{"formula": "tetragonal GeSi₃", "sg": "No. 115", "case": "Li_Ge, alloy with an ordered atomic arrangement", "xc": "DD-RSH-CAM", "Li–Si nearest-neighbour bond length for charge -2 [Å]": 2.34, "off-centre displacement of the Li atom at charge -2 [Å]": 0.04}
{"formula": "N on O's site in amorphous InGaZnO4 (cooled at 3 K/ps)", "case": "charge -1, as a nitride ion, with N bonded to Ga at 1.95 Å, Zn at 2.08 Å, In at 2.11 Å, In at 2.12 Å", "xc": "r²SCAN", "remark": "a learned potential made the glass", "highest local vibrational mode frequency of the defect (harmonic, frozen host) [cm^-1]": 689, "net atomic charge of that N from Bader analysis [e]": -1.54}